First-principles data

Crystal & System & Functional & Remark & Result \\
\hline
3C-SiC & F substituting for C, charge state +3, free-carrier scattering neglected & r2SCAN + T-matrix and Boltzmann transport & this method missed its lab check on dopants that give free carriers; the defect's scattering is probably a little low; rough, as a distortion around the defect is nearly unstable & critical defect concentration for a 10% drop in κ$_{L}$ at 300 K 3.4e+18 cm⁻³; critical defect concentration for a 50% drop in κ$_{L}$ at 300 K 6.8e+19 cm⁻³ \\
dissociative electron attachment to gas-phase GeFI$_{3}$ yielding GeI$_{3}$⁻ + F & - & B2GP-PLYP-D3(BJ)//ωB97X-D3(BJ) & not checked against measurements & thermochemical threshold E$_{th}$(0 K) 1.06 eV \\
one Ru atom on free-standing pristine monolayer 1H-MoTe2 & where it lands & r2SCAN+rVV10 & this method missed its lab check & out-of-plane distance from the center plane of the sheet 2.87 Å \\
otherwise hydrogen-terminated Si(001) 2x1 surface & reaction GeH4(g) → GeH3* + H* (dissociative adsorption) at neighbouring atoms of two dimers in one row (bare Si and bare Si), surface cell area 2.36 nm² & rev-vdW-DF2//r2SCAN+rVV10 & r2SCAN+rVV10 missed its lab check on barriers; the saddle may be that of another motion & forward reaction barrier from the adsorbed state 0.03 eV; transition-state energy relative to the separated reactants -0.34 eV; ΔE‡_rev 2.25 eV \\